First-principles data

Formula; Functional; Remark; Result
film of fcc Cu (100) on β-In2S3 (001); r²SCAN+rVV10; this method failed a lab check: work of separation; work of separation 1.27 J/m²
film of orthorhombic GdAlO3 (110) on rhombohedral Al2O3 (01-12); r²SCAN+rVV10; -; "work of separation 2.37 J/m²; shortest distance across 1.78 Å; interface dipole -0.941 eV"
film of orthorhombic Zr2Se (010) on orthorhombic GeS (100); r²SCAN+rVV10; this method failed a lab check: work of separation; work of separation 2.15 J/m²
film of orthorhombic Rh2O3 (100) on monoclinic ScAl3N4 (010) [wurtzite (11-20)]; r²SCAN+rVV10; -; "work of separation 3.59 J/m²; shortest distance across 1.86 Å; interface dipole 0.765 eV"